Compound  Space group  System  Functional  Remark  Result
gallium zinc oxide (amorphous, 1 Ga per 2 Zn)  -  O atom (bonded to 1 Ga and 3 Zn; 2.83 Å from the defect) at an O vacancy holding two H (charge +2; as one H on metal and a hydroxyl; the missing O was bonded to 1 Ga and 3 Zn; nearest metals Ga at 1.7 Å, Zn at 2.1 Å, Zn at 2.3 Å, Zn at 2.9 Å and Ga at 3.4 Å)  r2SCAN meta-GGA  such values missed their lab check; a learned potential made the glass  oxygen-17 quadrupolar coupling C_Q 2.66 MHz; asymmetry parameter of the nuclear quadrupole interaction 0.80
adsorbed H atom on the Si-terminated NiSi2(111) surface precovered with 5.2 Cl atoms/nm²  -  1.15 nm² cell  rev-vdW-DF2  -  nearest surface Si distance from adsorbate H 1.50 Å
zincblende GaP  F-43m  titanium substituting for gallium, charge 0, spin 1/2, about D2 symmetry, nucleus: P with 4 Ga at 2.36 Å, 5.95 Å from the atom with the most spin, mean of 4 alike  HSE06 hybrid DFT  -  atomic spin population (Voronoi partitioning) 0.001 electrons
amorphous In-Ga-Zn-O (In:Ga:Zn = 3:2:1)  -  O atom (neighbours Ga at 1.89 Å (which has 5 O), Ga at 1.96 Å (5 O), In at 2.33 Å (5 O), In at 2.64 Å (6 O); 2.73 Å from the defect) at interstitial H (charge -1; as H on metal; nearest metals In at 1.9 Å, In at 2.2 Å, In at 2.7 Å, In at 2.8 Å and Ga at 2.9 Å)  HSE06 on r²SCAN geometries  such values missed their lab check; a learned potential made the glass; usually not the lowest form at this charge  oxygen-17 quadrupolar coupling C_Q 3.78 MHz; asymmetry parameter of the nuclear quadrupole interaction 0.44